Calculated properties

Formula & Space group & Theory & Remark & Formation enthalpy [eV/atom] \\
\hline
U-Ru-Ga compound URuGa5 & P4/mmm, #123 & r²SCAN & not the ground state; doubtful & -0.42 \\
CdNa$_2$GeO$_4$ & I$\bar{4}$, no. 82 & HSE & - & -1.68 \\
NbBi$_2$CsSe$_6$ & C2/m, no. 12 & GGA-PBEsol & - & -0.56 \\
HgCs$_2$Se$_2$ & C2/m, no. 12 & PBEsol+D3 & doubtful: it includes the strain energy of another functional's geometry & -0.86 \\
tetragonal Co$_2$Ru$_2$GeSi & No. 99 & RPA@PBEsol & doubtful: it includes the strain energy of another functional's geometry & 0.06 \\
beryllium silicon nitride & Pca2$_1$, no. 29 & PET-OMAD-S (machine-learned potential) & - & -1.27 \\
MnSc$_6$As$_2$ & P$\bar{6}$2m, no. 189 & PET-OMat-S (machine-learned potential) & - & -0.70 \\
Au2Sn3Pb & Pn-3m & r²SCAN & - & -0.02 \\
PbAs$_2$S$_4$ & R$\bar{3}$m, no. 166 & r2SCAN+rVV10 & - & -0.24 \\
TaRbCs$_2$S$_2$Se$_2$ & Ccc2, no. 37 & r²SCAN & - & -1.43 \\
TaSn$_2$MnO$_8$ & Immm, no. 71 & HSE & - & -2.05 \\
SnFeBe$_4$ & F$\bar{4}$3m, no. 216 & GGA-PBEsol & - & -0.03 \\
InTi$_8$C$_4$ & I4/m, no. 87 & PET-OMAD-S (machine-learned potential) & - & -0.74 \\
NiCaF$_5$ & Immm, no. 71 & AM05 & doubtful: it includes the strain energy of another functional's geometry & -2.59 \\
Pt$_4$Ge & P$\bar{1}$, no. 2 & optPBE-vdW & doubtful: it includes the strain energy of another functional's geometry & -0.14 \\
SnGa$_2$CdAs$_4$ & I$\bar{4}$2m, no. 121 & r2SCAN-L & - & -0.27 \\
ordered Mg$_{0.5}$Zn$_{0.5}$S$_{0.875}$Se$_{0.125}$ & P3m1, no. 156 & PET-OMat-S+D3(BJ) (machine-learned potential) & - & -1.13 \\
NbSn4 & I-42m & GGA-PBEsol & - & -0.04 \\
ordered Sr$_{0.25}$Ca$_{0.75}$GeO$_3$ & Pm, no. 6 & r²SCAN & doubtful: it includes the strain energy of another functional's geometry & -2.49 \\
CaSc2TiP4 & P2/m & SCAN+rVV10 & doubtful: it includes the strain energy of another functional's geometry & -1.39 \\
AlAuOSe & P4/nmm, no. 129 & MACE-MPA-0 (machine-learned potential) & doubtful: it includes the strain energy of another functional's geometry & -0.96 \\
BiCaSeS & R3m, no. 160 & r²SCAN & - & -1.06 \\
IrHf$_3$ & Pm$\bar{3}$n, no. 223 & LAK & - & -0.46 \\
ZrGeSeTe$_3$ & Cmc2$_1$, no. 36 & r2SCAN+D3(BJ) & - & -0.70 \\
TaSiAs & P3$_1$12, no. 151 & r²SCAN & - & -0.20 \\
In2BPAs2 & Imm2 & revTPSS & doubtful: it includes the strain energy of another functional's geometry & 0.16 \\
C5H8Te3 & C2/c & r2SCAN+D4 & doubtful: it includes the strain energy of another functional's geometry & 0.10 \\
ordered Hf$_{0.5}$Zr$_{0.5}$O$_2$ & I4$_1$/amd, no. 141 & MACE-MPA-0+D3(BJ) (machine-learned potential) & - & -3.64 \\
CrCa$_2$O$_3$Br & P4/nmm, no. 129 & DFT-LDA & not the ground state & -2.70 \\
PdPt$_4$MgSb & P4/mmm, no. 123 & r²SCAN & - & -0.54 \\
SrPtSn & P213 & AM05 & - & -0.74 \\
Ti2ZrSe5Te & P3m1 & rev-vdW-DF2 & - & -1.14 \\